* hydrolysis of Si(OSiH3)(OH)2–OH (a cluster mimicking SiO2) at the Si–O bond promoted by H3PO4(aq), 3 further explicit waters, etchant at 1 mol/L, an alternative to the lowest path found, associative path: ωB97M-V/C-PCM//B3LYP-D4 (remark: this method missed its lab check; the vibrations don't confirm a saddle) Gibbs energy of activation at 25 °C taken as the largest increase from the reactants or any preceding minimum 88.8 kJ mol⁻¹
* aqueous acid attack by H3O⁺ on cluster-modeled SiO2 (Si(OSiH3)F2-OSiH3) with hydrolytic Si-O bond rupture, 2 further explicit waters, etchant at 1 mol/L, associative path: LC-ωPBE-D3(BJ)/SMD//B3LYP-D4 (remark: this method missed its lab check; a lower path may exist; probably too high, as the hydronium must stay beside the bond) Gibbs energy of activation at 25 °C taken as the largest increase from the reactants or any preceding minimum 86.3 kJ mol⁻¹, log10 of the pseudo-first-order Eyring rate constant per bond in s⁻¹ at 25 °C and 1 mol/L etchant -2.3
* aqueous peracetic acid with HF oxidizing the Ge-Ge bond of the germanium model cluster Ge(OH)3-GeH3, 3 further explicit waters, etchant at 1 mol/L, its parts already together, multistep oxidation: LC-ωPBE-D3(BJ)/SMD//B3LYP-D4 (remark: this method missed its lab check; ωB97M-V's barriers for Ge and SiGe are far above those from measured etch rates) Gibbs energy of activation at 25 °C taken as the largest increase from the reactants or any preceding minimum 123.3 kJ mol⁻¹, log10 of the reaction rate per bond in 1/s from the Eyring equation at 25 °C with the preassociated etchant complex at 1 M -8.8
* aqueous etch step in which water, assisted by H3PO4, cleaves the Si-Si bond of the Si cluster model SiH(OH)2-SiH3, 3 further explicit waters, etchant at 1 mol/L, an alternative to the lowest path found, associative path: LC-ωPBE-D3(BJ)/SMD//B3LYP-D4 (remark: this method missed its lab check) Gibbs energy of activation at 25 °C taken as the largest increase from the reactants or any preceding minimum 117.9 kJ mol⁻¹